Simulation summary

With HSE06, we obtain for KTh2SbTe3 in Cc a calculated electronic band gap of 1.00 eV.
Calculations on tetragonal rubidium hexaiodotellurate in #128 with r2SCAN+rVV10 yield a cell volume per atom of 42.6 A^3/atom.
Calculations on Cs5AuSn4 in #82 with r²SCAN yield a net magnetic moment μ of 0.00 μB per atom.
With r²SCAN, we obtain for ThPt in #62 a formation energy from the elements of -1.29 eV atom⁻¹.
With r2SCAN+rVV10, we obtain for Nd(OH)3·2H2O in Pnma a formation energy from the elements of -1.58 eV atom⁻¹.
With HSE06, we obtain for Ca2CoFeO6 in #2 a calculated electronic band gap of 0.85 eV.
Calculations on AgFeCl3 in Cc with r2SCAN+rVV10 yield a largest altermagnetic band splitting of 0.04 eV, an average altermagnetic spin splitting of 0.011 eV and a stabilization energy of the best altermagnetic state over the best non-altermagnetic state of 12.5 meV per magnetic atom.
Calculations on Cs2NaI in R-3m with HSE06 yield a cell volume per atom of 71.1 A^3/atom.